| Crystal | Symmetry | System | Functional | Remark | Result |
|---|---|---|---|---|---|
| orthorhombic NbTa$_{11}$ | Cmmm | (010) slab, 13.9 Å thick film | optPBE-vdW | - | WF 4.88 eV |
| tetragonal BaPdSn$_3$ | I4mm | (100) slab, 9.8 Å thick film | r2SCAN | - | surface energy γ 0.63 J/m² |
| rhombohedral GeSbTe$_3$ | R3m | 2D form, 3 ML | LDA | - | cleavage energy 0.41 J/m² |
| tetragonal CuPd$_2$Sn | P4/mmm | neutral tin vacancy (VSn), 32-atom cell, chemical potentials of the pure elements | r²SCAN+D3(BJ) | - | formation energy 1.80 eV |
| orthorhombic BaCaMnTe$_3$ | Cmcm | bismuth replacing tellurium (BiTe) (6-fold site), 1 out of 18 | PBEsol+DMFT | not the ground state | largest long-lived d-shell local moment in the paramagnetic state 4.782 μB; highest instantaneous on-site magnetic moment of the d electrons 4.806 μB |
| trigonal Ag$_6$BaInSr | P3m1 | - | PET-MAD-S 1.6 (machine-learned potential) | - | VRH shear modulus G 12.15 GPa; Young's modulus E in the Hill approximation 33.70 GPa; highest Γ-point phonon frequency of the simulation cell 132.6 cm^-1; E$_{mix}$ (ref. Sr$_2$Ag$_6$In and Ba$_2$Ag$_6$In, both P$\bar{3}$m1) 5.022 meV per atom; ν$_H$ 0.387; aggregate compressional wave velocity V$_P$ 2.953 km s⁻¹ |
| Mg2TiRh4In | P4/mmm | Si substituting for In, 1 in 4 | r²SCAN+D3(BJ) | - | DOS within ~0.4 eV of E$_F$ 0.236 states/eV per atom |
| monoclinic Al$_8$Mo$_2$W | C2/m | - | r2SCAN | - | cell parameter a 9.153 Å; cell parameter along the b axis 3.640 Å; c 10.03 Å |